## Ca6CoN5 [P6_3/mcm]
r2SCAN shifted to the HSE06 gap results
refractive index at long wavelengths: 2.29
electronic permittivity: 5.25
refractive index at 589 nm: 2.51
birefringence at long wavelengths: 0.197
birefringence at 589 nm: 0.362
onset of direct absorption at 1 per μm: 2.21 eV

## Gd2FeCoSi2 [P-4m2]
r2SCAN meta-GGA results
electrons per atom (filled shells, Co 3d): 7.9
band centre from the Fermi level (filled shells, Co 3d): -2.07 eV
electrons per atom (filled shells, Si 3p): 3.0
band centre from the Fermi level (filled shells, Si 3p): -3.03 eV

## BiAuCl6 [P-1]
r2SCAN+rVV10 results
electron mass (at 16° from b): 2.0 m_e
electron mass (at 19° from the normal to the bc plane): 5.7 m_e

## K2Pb(SeO4)2 [R-3m]
r2SCAN meta-GGA results
field gradient Vzz (K): -1.24 ×10²¹ V/m²
field gradient's asymmetry (K): 0.00
quadrupole coupling size (K): 1.81 MHz
highest NQR line (K): 0.904 MHz
field gradient Vzz (Pb): -15.4 ×10²¹ V/m²
field gradient's asymmetry (Pb): 0.00

## SmDyBr3 [C2/m]
r2SCAN+rVV10 results
formation energy: -1.77 eV/atom

## RbKAgBi [Amm2]
r2SCAN+rVV10 results
bulk modulus: 18 GPa

## Sr2Pd2Si [Fdd2]
r2SCAN meta-GGA results
field gradient Vzz (Sr): -7.62 ×10²¹ V/m²
field gradient's asymmetry (Sr): 0.79
quadrupole coupling size (Sr): 56.2 MHz
highest NQR line (Sr): 8.88 MHz
field gradient Vzz (Pd): -14.0 ×10²¹ V/m²
field gradient's asymmetry (Pd): 0.77

## Ca2FeN2 [C2/m]
r2SCAN meta-GGA results
energy above hull: 0.0 meV/atom
cohesive energy: 4.58 eV/atom
density: 3.49 g/cm³

## Hf4CuGe4 [C2/m]
r2SCAN meta-GGA results
volume: 17.4 Å³/atom

## C6H8CdN10O4 [C2/c]
r2SCAN+rVV10 results
formation energy: -0.29 eV/atom

## ScRhPtIn [I-4m2]
r2SCAN meta-GGA results
mean Bader charge (Sc): 1.63 e
mean Bader charge (Rh): -0.84 e
mean Bader charge (Pt): -1.33 e
mean Bader charge (In): 0.54 e

## C9H8MnO8 [P-1]
r2SCAN+rVV10 results
formation energy: -0.80 eV/atom

## Cu2TcCl6 [R-3]
r2SCAN+rVV10 shifted to the HSE06 gap results
refractive index at long wavelengths: 2.48
electronic permittivity: 6.14
refractive index at 589 nm: 4.00
birefringence at long wavelengths: 0.375
birefringence at 589 nm: 1.719
onset of direct absorption at 1 per μm: 1.93 eV

## Hg4Te3S [R3m]
r2SCAN+rVV10 results
interband ε2 (0.5 eV): 3.7
interband ε2 (0.75 eV): 3.5
interband ε2 (1 eV): 4.9
interband ε2 (1.25 eV): 4.9
interband ε2 (1.5 eV): 5.1
interband ε2 (2 eV): 10

## Ba2Cu7Al12 [P-6]
r2SCAN meta-GGA results
nearest neighbours (Cu–Al): 2.45 Å
nearest neighbours (Ba–Cu): 3.26 Å
nearest neighbours (Ba–Al): 3.32 Å

## Zr3Ti3Ge2Si [P-62m]
r2SCAN meta-GGA results
reflectance (450 nm): 40 %
reflectance (550 nm): 50 %
reflectance (633 nm): 57 %
reflectance (650 nm): 58 %

## C16H13ClFN3O2S [P-1]
r2SCAN+rVV10 results
mean Bader charge (F): -0.69 e

## Ti3PdC2 [P6_3/mmc]
r2SCAN meta-GGA results
field gradient Vzz (Pd): 12.6 ×10²¹ V/m²
field gradient's asymmetry (Pd): 0.00
quadrupole coupling size (Pd): 201 MHz
highest NQR line (Pd): 60.3 MHz
field gradient Vzz (C): 0.33 ×10²¹ V/m²
field gradient's asymmetry (C): 0.00

## Rb3UNp3Se8 [R-3m]
HSE06 hybrid DFT results
theoretical band gap: 1.72 eV

## Mn2NiSn3 [Cmmm]
r2SCAN meta-GGA results
log moment slope with log volume: 1.25
hydrostatic bulk modulus: 71.1 GPa

## Sc3Co2NiSn3 [P-62m]
r2SCAN meta-GGA results
magnetic moment: 0.00 μB/atom

## La8GaSn2 [C2/m]
r2SCAN meta-GGA results
states at the Fermi level: 1.01 per eV per atom

## Zr6In5Al [Immm]
r2SCAN meta-GGA results
absorption of a small sphere in water (400 to 700 nm): 14 μm²/μm³
absorption of a small sphere in water (700 to 1350 nm): 6.7 μm²/μm³

## Ba2NiSb2 [Ibam]
r2SCAN+rVV10 results
electrons per atom (filled shells, Sb 5p): 4.5
band centre from the Fermi level (filled shells, Sb 5p): -2.07 eV